- second intermediate in the aqueous cleavage of the Ge-N bond of GeF3-NHGe(OH)3 (a cluster model of the oxidised surface of a nitride of Ge) by acid hydrolysis with H3O⁺, 3 further explicit waters, etchant at 1 mol/L, associative path; at this point: adduct: B3LYP-D4/C-PCM interatomic distance r(Ge-N) for the bond to the departing group 1.944 Å, new-bond length d(Ge–O) 1.827 Å, angle θ between the newly formed bond and the bond to the leaving group (LG) 120 deg